Simulation summary

AlGeTe$_3$ (P$\bar{3}$1m) by evGW0 => calculated band gap 2.00 eV
InNbO4 (P2/c), start: r²SCAN by GW (G0W0@r2SCAN) => calculated band gap 5.06 eV
Ti$_6$As$_2$O (C2/m) by DFT-r2SCAN => calculated band gap 0.00 eV
Hf4CuN2 (Cmcm) by DFT-HSE06 => calculated band gap 0.00 eV
LaNbSi (P4/nmm), no spin by DFT-r2SCAN => calculated band gap 0.00 eV
Bi$_3$NbO$_7$ (C222$_1$) by DFT-HSE06 => calculated band gap 3.01 eV
Cu$_2$Al$_2$Te$_3$S (C2) by DFT-HSE06 => calculated band gap 2.05 eV
Hf$_2$Ni$_3$Rh$_3$ (Pmmm) by DFT-r2SCAN => calculated band gap 0.00 eV